Calculated properties

## ZrSnSe4, sheet, +2% uniaxial strain in its plane, at right angles to a shortest lattice vector
DFT-PBEsol results
in-plane lateral strain: -0.367 %

## S₂Se₂VW, atomically thin sheet, uniaxial ΔL/L0 = +2% along the in-plane direction orthogonal to a shortest lattice vector
DFT-PBEsol results
in-plane lateral strain: -0.424 %

## ordered MoS₀.₅Se₁.₅, atomically thin sheet, uniaxially strained by +1.5% along a shortest lattice vector
DFT-PBEsol results
in-plane lateral strain: -0.338 %

## W2SSe3, sheet, -0.8% uniaxial strain in its plane, at right angles to a shortest lattice vector
DFT (r2SCAN) results
in-plane lateral strain: 0.173 %

## ordered Hf₀.₅Ti₀.₅Se₂, atomically thin sheet, uniaxially strained by +4% along a shortest lattice vector
DFT-PBE results
in-plane lateral strain: -0.793 %

## S₂Se₂SnZr, atomically thin sheet, uniaxially strained by +2% along a shortest lattice vector
DFT-PBEsol results
in-plane lateral strain: -0.543 %

## BiTaSe4, sheet, -1% uniaxial strain in its plane, at right angles to a shortest lattice vector
DFT-PBE results
in-plane lateral strain: 0.376 %

## SSe₃SnTi, atomically thin sheet, uniaxially strained by -1% along a shortest lattice vector
DFT-PBE results
in-plane lateral strain: 0.242 %

## ordered Hf₀.₅Zr₀.₅Se₂, atomically thin sheet, uniaxially strained by +3% along a shortest lattice vector
DFT-PBEsol results
in-plane lateral strain: -0.607 %

## Ti2SSe3, sheet, -0.75% uniaxial strain in its plane, at right angles to a shortest lattice vector
DFT (LDA) results
in-plane lateral strain: 0.138 %

## GeS₂Se₂Sn, atomically thin sheet, uniaxially strained by -1.2% along a shortest lattice vector
DFT (r2SCAN) results
in-plane lateral strain: 0.324 %

## Mo₂SnTe₈W, atomically thin sheet, uniaxial ΔL/L0 = +2.25% along the in-plane direction orthogonal to a shortest lattice vector
PBE+D3(BJ) results
in-plane lateral strain: -0.574 %

## MnFeBr4, sheet, +2% uniaxial strain in its plane, at right angles to a shortest lattice vector
DFT-PBEsol results
in-plane lateral strain: -0.482 %

## NbS₆W₂, atomically thin sheet, uniaxially strained by -1.2% along a shortest lattice vector
DFT (LDA) results
in-plane lateral strain: 0.256 %

## BiSbSeTe2, sheet, -1.5% uniaxial strain along a shortest lattice vector
DFT-PBEsol results
in-plane lateral strain: 0.355 %

## As₂Se₃, atomically thin sheet, uniaxial ΔL/L0 = -1.2% along the in-plane direction orthogonal to a shortest lattice vector
DFT-PBE results
in-plane lateral strain: 0.163 %

## GaIn₂Se₃, atomically thin sheet, uniaxially strained by +0.5% along a shortest lattice vector
DFT-PBEsol results
in-plane lateral strain: -0.142 %

## HfS₂SnTe₂, atomically thin sheet, uniaxial ΔL/L0 = +3% along the in-plane direction orthogonal to a shortest lattice vector
DFT-PBEsol results
in-plane lateral strain: -1.032 %

## Hf₂SSe₄Te₃Zr₂, atomically thin sheet, uniaxially strained by +2% along a shortest lattice vector
DFT-PBEsol results
in-plane lateral strain: -0.476 %

## INTi, atomically thin sheet, uniaxially strained by +1% along a shortest lattice vector
DFT-PBEsol results
in-plane lateral strain: -0.235 %

## SbTe₄V, atomically thin sheet, uniaxial ΔL/L0 = -1.5% along the in-plane direction orthogonal to a shortest lattice vector
DFT-PBE results
in-plane lateral strain: 0.557 %

## MoReS₄, atomically thin sheet, uniaxial ΔL/L0 = +1.6% along the in-plane direction orthogonal to a shortest lattice vector
DFT-PBEsol results
in-plane lateral strain: -0.254 %

## ordered InSe₀.₅S₀.₅, atomically thin sheet, uniaxially strained by +4.8% along a shortest lattice vector
DFT-PBE results
in-plane lateral strain: -1.382 %

## NbReS₆W, atomically thin sheet, uniaxial ΔL/L0 = -1% along the in-plane direction orthogonal to a shortest lattice vector
DFT-PBE results
in-plane lateral strain: 0.261 %